Simulation summary

* vacuum-separated HfO2 (010) slab containing 8 cation planes and constructed from the non-centrosymmetric orthorhombic structure (space group Pca2_1), polar axis c, with 2 × (O replaced by 2 F) on each face per 26 Å² cell: r2SCAN+rVV10 (remark: not checked against measurements) mean surface M–(μ_2-F) bond distance 2.12 angstrom, average Bader charge of 2-fold coordinated surface F -0.74 e, mean surface M–(μ_4-O) bond distance 2.19 angstrom, average Bader charge of 4-fold coordinated surface O -1.33 e
* vacuum-separated ZrO2 (111) slab containing 8 cation planes and constructed from the non-centrosymmetric orthorhombic structure (space group Pca2_1), polar axis c, with 4 × (O replaced by 2 F) on each face per 46 Å² cell: r2SCAN+rVV10 (remark: not checked against measurements) mean bond length of F bound to 2 cations (inside the film) 2.20 Å, mean Bader charge of F bound to 2 cations (inside the film) -0.79 e
* T-phase (P42/nmc) Hf0.5Zr0.5O2 (001) film with 8 layers of metal ions and vacuum on both sides, indexed on a 3.6 × 3.6 × 5.2 Å cell, Hf and Zr in alternate planes, with 2 × (O replaced by 2 F) on each face per 26 Å² cell: r2SCAN+rVV10 (remark: not checked against measurements; the film left that phase as it relaxed, and what it became depends on the search) mean surface M–(μ_2-F) bond distance 2.13 angstrom, average Bader charge of 2-fold coordinated surface F -0.73 e